1. pristine (010) facet of Pnma NiSi (smallest lattice constant b), surface Ni atom (bonded to 5 Si, and to F of the adsorbate; 0.3 Å above the adsorbate-free surface's top heavy atom) beside intact adsorbed TaF5, coverage 0.89 per nm²: RPBE ΔSCF on r2SCAN+rVV10 geometries (remark: its lab check passed, but had no case like this; the thin slab distorts; the surface is metastable, as it has a lower form; partly dissociated, with a bond stretched by over 18%; its calibration, in a metal, may not carry over; at best metastable, as a reacted form is lower) Ni 2p3/2 binding energy (referenced to the Fermi level, calibrated to one measured line) 852.69 eV
2. bare Al(111), Ni atom (in C3NiO3; bonded to 3 C, and to 3 Al of the surface) of the adsorbed product of the step Ni(CO)4 → Ni(CO)3* + CO*, coverage 0.91 per nm²: r2SCAN ΔSCF on r2SCAN+rVV10 geometries (remark: its lab check passed, but had no case like this; its calibration, in a metal, may not carry over; the product may have lower forms; less sure for a transition metal in a compound) Ni 2p3/2 binding energy (referenced to the Fermi level, calibrated to one measured line) 854.96 eV